DFT results

With r2SCAN meta-GGA, we obtain for RuLu₂S in R3̄m, No. 166 a V/N of 20.1 Å^3/atom.
With HSE06 hybrid DFT, we obtain for PdK₂Br₆ in I4/m, No. 87 a calculated minimum direct band gap of 1.64 eV.
Calculations on Zn2Si2O3(PO4)2 in P1 with r2SCAN meta-GGA yield a density of 3.25 g/cm^3 and a crystal binding energy relative to isolated atoms of 5.41 eV per atom.
With r2SCAN meta-GGA, we obtain for Ag₂TaHf₃ in P4mm, No. 99 a density of 13.12 g/cm^3, an energy above the convex hull of competing phases of 136 meV/atom, a crystal binding energy relative to isolated atoms of 5.42 eV per atom and an electronic DOS g(EF) of 0.78 per eV per atom.
Calculations on BaNi2Ge2 in I4/mmm with r2SCAN+rVV10 yield a density of 6.66 g/cm^3, an energy above the convex hull of competing phases of 30 meV/atom, a crystal binding energy relative to isolated atoms of 4.53 eV per atom and an electronic DOS g(EF) of 0.53 per eV per atom.
Calculations on ZnHfF6 in P312 with r2SCAN meta-GGA (remark: without LO-TO splitting) yield a highest optical phonon frequency at Γ of 630 cm^-1.
Calculations on Ba3Te2O9 in P63/mmc with r2SCAN, of the electrons alone, at long wavelengths yield a n of 1.891 and a refractive index anisotropy (Δn) of 0.019.
With r2SCAN meta-GGA, we obtain for NbPt in Pmma a density of 14.68 g/cm^3, an energy above the convex hull of competing phases of 18 meV/atom, a crystal binding energy relative to isolated atoms of 6.75 eV per atom and an electronic DOS g(EF) of 0.54 per eV per atom.
With r2SCAN+rVV10, we obtain for CsAs3O5 in P21/c a formation energy of -1.47 eV per atom.
With r2SCAN meta-GGA, we obtain for CaNi3Zn2 in P-62m a magnetic moment per atom of 0.00 μ_B/atom.
Calculations on Cu2IBr in P-4m2 with HSE06 hybrid DFT yield a calculated minimum direct band gap of 2.33 eV.
With r2SCAN+rVV10, we obtain for Tl₅Ca₆F₂ in I4/mmm, No. 139 (wavelength: 633, thickness: 10) a lowest principal plasma energy of 0.27 eV, a reflectivity at 633 nm of 80 %, a LSPR quality factor −ε′/ε″ (λ = 633 nm) of 2.03, a L* of 86, an a* of 2 and a colour coordinate b* of 25.
With r2SCAN+rVV10, we obtain for Cu₄Li₂Na₂S₅ in I4̄m2, No. 119 a V/N of 16.5 Å^3/atom.
Calculations on Y3Pd2 in R-3 with r2SCAN meta-GGA yield a formation energy of -0.73 eV per atom.
With r2SCAN meta-GGA, we obtain for La₂PbSe₄ in I4̄2d, No. 122 an electronic part of the relative permittivity (εel) of 9.71.
Calculations on Ga₂Cu₂Te₃S in Cm, No. 8 with r2SCAN+rVV10 yield a magnetic moment per atom of 0.00 μ_B/atom.
With r2SCAN meta-GGA, we obtain for GaAgBa₂ in Amm2, No. 38 a formation energy of -0.32 eV per atom.
With isotropic Eliashberg theory in PBEsol, we obtain for Sn₂Sr in Imma, No. 74 a Tc (isotropic Migdal–Eliashberg) of 2.6 K.
With HSE06 hybrid DFT, we obtain for Y₃LiSiS₇ in P6₃, No. 173 a calculated minimum direct band gap of 3.23 eV.
With r2SCAN meta-GGA, we obtain for hematite (Fe₂O₃) a calculated minimum direct band gap of 1.54 eV. In experiments on Fe2O3 (R-3c), the smallest direct gap is 2.58 eV (corundum, photoelectrochemical spectral response).
With Boltzmann equation in PET-MAD, on a structure that the potential relaxed and DFT didn't, we obtain for Cs2BaCdSb2 in Pmc21 (temperature: 300) a direction-averaged lattice thermal conductivity at 300 K from the phonon BTE with a machine-learning interatomic potential of 0.33 W/mK, a maximum directional lattice thermal conductivity κ_lat at T = 300 K (BTE with MLIP force constants) of 0.45 W/mK, a lattice contribution to the thermal conductivity at 300 K, minimized over direction (Boltzmann equation, ML interatomic potential) of 0.23 W/mK, a κph anisotropy ratio (max/min, 300 K, MLFF + BTE) of 1.95, a directionally averaged lattice thermal conductivity κL of the isotopically pure crystal at 300 K from the phonon BTE with an ML potential of 0.33 W/mK and an average phonon linewidth-to-frequency ratio at 300 K from the Boltzmann transport equation with a machine-learned interatomic potential of 7.8 %.
With r2SCAN+rVV10, we obtain for Al₃Ni₂La in P6/mmm, No. 191 a magnetic moment per atom of 0.00 μ_B/atom.
Calculations on Ac₂RhGaO₆ in R3̄, No. 148 (temperature: 300) with Boltzmann equation in PET-MAD (on a structure that the potential relaxed and DFT didn't) yield a Λ at κ_cum/κL = 0.5 (MLP-based phonon BTE, 300 K) of 3.7 nm.
Calculations on Cs4MgMoN4 in I222 with a learned potential, on a structure that the potential relaxed and DFT didn't yield an equilibrium volume V0 from ML force field relaxation only (no DFT relaxation) of 24.32 Å^3/atom, a ΔEf with both energy and relaxation from an ML potential instead of DFT of -0.314 eV per atom and a ΔE_MLIP vs. competing phases (MLIP-relaxed, not DFT-relaxed) of 93 meV/atom.
With r2SCAN meta-GGA, we obtain for Rb₂SrTe₂O₆ in P3̄, No. 147 a highest Γ-point phonon frequency without LO–TO splitting of 810 cm^-1, a wavenumber of the most intense infrared absorption band of 733 cm^-1, a relative contribution of the strongest band to the total infrared intensity of 60 %, an integrated intensity of the strongest infrared band of 2336 km/mol per formula unit and a summed intensity of all IR-active modes per unit volume of 14.35 km/mol per Å³.
With perturbation theory for the dielectric response (r2SCAN), we obtain for LaTeCl in P4/nmm, No. 129 a high-frequency dielectric constant ε∞ used in the polaron model of 7.50.
With a calculation of effective masses (r2SCAN on HSE06's structure, without spin-orbit coupling), we obtain for CdLiO in R3̄m, No. 166 a lowest hole effective mass in any crystal direction of 0.31 m_e, a mh* along the heaviest direction of 41.29 m_e, a separation ΔE between the top valence band and the next lower band at the hole band edge of 1.43 eV, a minimum energy separation to the next conduction band for states near the CBM of 2.27 eV, a smallest separation ΔE_min to the next band for near-edge hole states of 1.24 eV and an energy separation between the CBM and the opposite-spin conduction band edge of 0.00 eV.
Calculations on ThGeO₄ in I4₁/a, No. 88 with HSE06 hybrid DFT yield a calculated minimum direct band gap of 6.12 eV.
Calculations on SnMgCa in P4/nmm, No. 129 with r2SCAN meta-GGA yield a magnetic moment per atom of 0.00 μ_B/atom.
Calculations on Ca2Au3 in I4/mmm with r2SCAN meta-GGA yield a formation energy of -0.76 eV per atom.
Calculations on SnHgLi₂Te₄ in I4̄, No. 82 with the Wannier-Mott model (on r2SCAN's masses and permittivity) yield a Wannier exciton Bohr radius aX of 25.6 Å and an exciton binding energy Eb (Wannier–Mott model) of 0.039 eV.
With scattering in proportion to the density of states in r2SCAN, we obtain for BiAuCs₂ in Cmcm, No. 63 (temperature: 600, doping: 19) a S (ne = 10¹⁹ cm⁻³, T = 600 K, τ⁻¹ ∝ DOS) of -332 μV/K and a Seebeck coefficient α at nh = 10¹⁹ cm⁻³ and T = 600 K with relaxation time τ ∝ 1/DOS of 431 μV/K.